DFT results

compound	space group	case	experimental value	theory	remark	result
Ti3Sn	Pm-3m	V substituting for Sn, 1 in 8	-	optB86b-vdW	-	density of electronic states g(E) within roughly 0.4 eV on either side of the Fermi level 1.394 states/eV per atom
Cl6Ta2Zn	C2/m	-	-	HSE06+D3(BJ)	doubtful: the average over energy may be far from the value at the Fermi level itself, and can even change the other way	density of electronic states g(E) within roughly 0.4 eV on either side of the Fermi level 0.141 states/eV per atom
B2 RuTi	-	La-on-Ti substitution, 6.25% La doping	-	r2SCAN-L	-	density of electronic states g(E) within roughly 0.4 eV on either side of the Fermi level 0.379 states/eV per atom
TiNbCN	P-6m2	-	-	DFT-HSE06	-	density of electronic states g(E) within roughly 0.4 eV on either side of the Fermi level 0.392 states/eV per atom
D03 AlCu3	-	-	-	DFT-r2SCAN	-	density of electronic states g(E) within roughly 0.4 eV on either side of the Fermi level 0.263 states/eV per atom
Mn3Si	Fm-3m	Sn substituting for Mn (next to 8 Mn), 1 in 24	-	DFT-r2SCAN	doubtful	density of electronic states g(E) within roughly 0.4 eV on either side of the Fermi level 0.577 states/eV per atom; spin polarisation in the vicinity of the Fermi level 97.49 %; net μ_spin per cell 5 μ_B; largest on-site spin moment 3.247 μ_B
Mg5NiPt6	Immm	neutral B interstitial, cell size N_atoms = 36	-	r2SCAN+rVV10	-	density of electronic states g(E) within roughly 0.4 eV on either side of the Fermi level 0.376 states/eV per atom
CoGeHf	Pnma	-	-	DFT (LDA)	-	density of electronic states g(E) within roughly 0.4 eV on either side of the Fermi level 0.696 states/eV per atom
Ga8Sr3	C2/m	-	-	DFT-HSE06	-	density of electronic states g(E) within roughly 0.4 eV on either side of the Fermi level 0.298 states/eV per atom
Co2GeMn	Fm-3m	-	ordered moment = 3.61 μB (for Mn, spin moment, neutron scattering)	DFT-r2SCAN	-	density of electronic states g(E) within roughly 0.4 eV on either side of the Fermi level 0.385 states/eV per atom; largest on-site spin moment 3.242 μ_B
NbW3Se8	Pmm2	Cl substituting for Se (site 2 of 4), 1 in 16	-	SG4	-	density of electronic states g(E) within roughly 0.4 eV on either side of the Fermi level 0.316 states/eV per atom
InNi2Sc	Fm-3m	Ta-on-Sc substitution, 1-in-8 replacement	-	r2SCAN+SOC	-	density of electronic states g(E) within roughly 0.4 eV on either side of the Fermi level 0.647 states/eV per atom